Sn3GeSi2 in Cm by DFT-PBEsol → volume 27.2 Å3/atom
ZnPtMg in F-43m by hybrid DFT (HSE06) → volume 18.8 Å3/atom
ordered Cs0.5Rb0.5NaSe0.75S0.25 in I4mm by DFT-PBEsol → volume 30.8 Å3/atom
La3Ga4 in Immm by SG4 → volume 25.1 Å3/atom
IrCo2Al in P4/mmm by DFT-PBEsol → volume 11.8 Å3/atom
Sc8SnGe3N2 in Amm2 by DFT (r2SCAN) → volume 18.8 Å3/atom
La4SbTe2S in P2/m by DFT-PBEsol → volume 30.8 Å3/atom
Al8Ru3FeTi4 in P-43m by MACE-MPA-0+D3(BJ) (machine-learned potential) → volume 14.0 Å3/atom